Crystal	Space group	Method	Bulk elastic modulus [GPa]
Cd2HgS2Te	Imm2, #44	Stillinger-Weber (force field)	55